Calculated properties

LAK on r²SCAN geometries run on am-InGaZnO4, Zn atom (bonded to 4 O; 3.15 Å from the defect) at an O vacancy (charge 0; the missing O was bonded to 2 In, 1 Ga and 1 Zn; nearest metals In at 1.8 Å, Zn at 1.9 Å, Ga at 2.2 Å, In at 2.7 Å and Zn at 3.2 Å) (remark: such values missed their lab check; a learned potential made the glass) finished: ⁶⁷Zn quadrupole coupling constant (C_Q) = 23.4 MHz